Calculations on RbCdSbCl6 in P312 (+2.4% biaxial strain in the (0001) plane, other dimensions held) with HSE06 hybrid DFT yield an average nearest-neighbor distance ⟨d_NN⟩ of 2.761 angstrom, a shortest Cl–X distance (X in the first shell) of 2.676 angstrom and a maximum first-shell bond length around chlorine of 2.677 angstrom.
With r2SCAN meta-GGA, we obtain for MgCd2Zn3Te6 in Cm (ε_biax = -2.25% in the (010) plane, all other strains zero) an average nearest-neighbor distance ⟨d_NN⟩ of 2.651 angstrom, a shortest Mg–X distance (X in the first shell) of 2.704 angstrom and a maximum first-shell bond length around magnesium of 2.741 angstrom.
Calculations on Ga5P2As3 in I-4m2 (lattice fixed to that of In5P2As3) with r2SCAN meta-GGA yield an average nearest-neighbor distance ⟨d_NN⟩ of 2.604 angstrom and a ⟨d_NN⟩ (Ga site, 4-fold coordination) of 2.610 angstrom.
Calculations on HoSe in I4/mmm ([100] axis strained by +3%, remaining dimensions unchanged) with DFT (PBEsol) (remark: doubtful) yield an average nearest-neighbor distance ⟨d_NN⟩ of 2.865 angstrom and a maximum first-shell bond length around holmium of 2.924 angstrom.
With r2SCAN meta-GGA, we obtain for hcp Cu in P63/mmc (+4.5% biaxial strain in the (0001) plane, other dimensions held) an average nearest-neighbor distance ⟨d_NN⟩ of 2.571 angstrom, a shortest Cu–X distance (X in the first shell) of 2.571 angstrom and a maximum first-shell bond length around copper of 2.648 angstrom.
With HSE06 hybrid DFT, we obtain for RbKH2S2O6 in P1 ([001] axis strained by +3%, remaining dimensions unchanged) an average nearest-neighbor distance ⟨d_NN⟩ of 1.548 angstrom, a shortest S–X distance (X in the first shell) of 1.479 angstrom and a maximum first-shell bond length around sulfur of 1.626 angstrom.
Calculations on BaSrCl4 in P4/mmm (ε_biax = +2.4% in the (110) plane, all other strains zero) with HSE06 hybrid DFT yield an average nearest-neighbor distance ⟨d_NN⟩ of 3.132 angstrom, a shortest Ba–X distance (X in the first shell) of 3.202 angstrom and a maximum first-shell bond length around barium of 3.202 angstrom.
Calculations on La4Ir3Zn in Pmm2 ([100] axis strained by +4.5%, remaining dimensions unchanged) with r2SCAN meta-GGA yield an average nearest-neighbor distance ⟨d_NN⟩ of 2.863 angstrom, a shortest La–X distance (X in the first shell) of 2.814 angstrom and a maximum first-shell bond length around lanthanum of 3.459 angstrom.
Calculations on InAl2BSb4 in P-4m2 (lattice fixed to that of InGa2BSb4) with r2SCAN meta-GGA yield an average nearest-neighbor distance ⟨d_NN⟩ of 2.573 angstrom and a ⟨d_NN⟩ (Al site, 4-fold coordination) of 2.635 angstrom.
Calculations on Co2Pt2Cu3 in C2/m (+1.5% biaxial strain in the (001) plane, other dimensions held) with DFT (PBEsol) yield an average nearest-neighbor distance ⟨d_NN⟩ of 2.522 angstrom, a shortest Cu–X distance (X in the first shell) of 2.494 angstrom and a maximum first-shell bond length around copper of 2.753 angstrom.
With r2SCAN meta-GGA, we obtain for titanite-type CaGe2O5 in C2/c (ε_biax = +2.4% in the (100) plane, all other strains zero) an average nearest-neighbor distance ⟨d_NN⟩ of 1.865 angstrom, a shortest O–X distance (X in the first shell) of 1.770 angstrom and a maximum first-shell bond length around oxygen of 1.976 angstrom.
With r2SCAN+D3(BJ), we obtain for Sn3S3Se2Te in P3m1 (ε_biax = +1.6% in the (0001) plane, all other strains zero) an average nearest-neighbor distance ⟨d_NN⟩ of 2.686 angstrom, a shortest Te–X distance (X in the first shell) of 2.899 angstrom and a maximum first-shell bond length around tellurium of 2.899 angstrom.
With DFT (PBEsol), we obtain for SmScSi in I4/mmm (ε_biax = +2.4% in the (100) plane, all other strains zero) an average nearest-neighbor distance ⟨d_NN⟩ of 2.967 angstrom, a shortest Sm–X distance (X in the first shell) of 3.167 angstrom and a maximum first-shell bond length around samarium of 3.861 angstrom.
Calculations on Cu2Ge3 in P63/mmc (lattice fixed to that of Au2Ge3) with DFT (PBEsol) yield an average nearest-neighbor distance ⟨d_NN⟩ of 2.649 angstrom and a ⟨d_NN⟩ (Cu site, 8-fold coordination) of 2.696 angstrom.
With r2SCAN meta-GGA, we obtain for HfPdSb in P-62m (ε_biax = +1% in the (0001) plane, all other strains zero) an average nearest-neighbor distance ⟨d_NN⟩ of 2.740 angstrom, a shortest Sb–X distance (X in the first shell) of 2.640 angstrom and a maximum first-shell bond length around antimony of 2.973 angstrom.
With DFT (PBEsol), we obtain for Hf6TiMnPd4 in I4mm ([110]–[001] shear strain: +3%) (remark: not the ground state) an average nearest-neighbor distance ⟨d_NN⟩ of 2.737 angstrom, a shortest Ti–X distance (X in the first shell) of 2.630 angstrom and a maximum first-shell bond length around titanium of 3.386 angstrom.
With r2SCAN+D3(BJ), we obtain for TiSHCl in R3m (on the lattice of ZrSHCl) an average nearest-neighbor distance ⟨d_NN⟩ of 2.289 angstrom and a ⟨d_NN⟩ (Ti site, 3-fold coordination) of 2.019 angstrom.
Calculations on Sr2CuO3 in Immm (ε_biax = +3% in the (100) plane, all other strains zero) with r2SCAN meta-GGA yield an average nearest-neighbor distance ⟨d_NN⟩ of 2.183 angstrom, a shortest Sr–X distance (X in the first shell) of 2.583 angstrom and a maximum first-shell bond length around strontium of 2.683 angstrom.
With r2SCAN meta-GGA, we obtain for SiO2 in P212121 (ε_biax = +2% in the (010) plane, all other strains zero) an average nearest-neighbor distance ⟨d_NN⟩ of 1.612 angstrom, a shortest Si–X distance (X in the first shell) of 1.611 angstrom and a maximum first-shell bond length around silicon of 1.613 angstrom.
Calculations on CoPdNi in Imm2 (ε_biax = +1.6% in the (001) plane, all other strains zero) with DFT (PBEsol) yield an average nearest-neighbor distance ⟨d_NN⟩ of 2.530 angstrom, a shortest Co–X distance (X in the first shell) of 2.525 angstrom and a maximum first-shell bond length around cobalt of 2.711 angstrom.
Calculations on PtCu6 in Fmmm (on the lattice of CoCu6) with r2SCAN meta-GGA yield an average nearest-neighbor distance ⟨d_NN⟩ of 2.416 angstrom and a ⟨d_NN⟩ (Pt site, 14-fold coordination) of 2.691 angstrom.
Calculations on TeAsBr in C2/m (on the lattice of TeAsI) with HSE06+D3 yield an average nearest-neighbor distance ⟨d_NN⟩ of 2.715 angstrom and a ⟨d_NN⟩ (Br site, 2-fold coordination) of 2.871 angstrom.
Calculations on BaSrAg2PSb in Imm2 (on the lattice of BaSrAg2AsSb) with r2SCAN meta-GGA yield an average nearest-neighbor distance ⟨d_NN⟩ of 2.945 angstrom and a ⟨d_NN⟩ (P site, 3-fold coordination) of 2.720 angstrom.
With HSE06 hybrid DFT, we obtain for Ba2TiSnO6 in P4/mmm (+3.6% shear strain between [001] and [110]) an average nearest-neighbor distance ⟨d_NN⟩ of 2.157 angstrom, a shortest Sn–X distance (X in the first shell) of 2.032 angstrom and a maximum first-shell bond length around tin of 2.077 angstrom.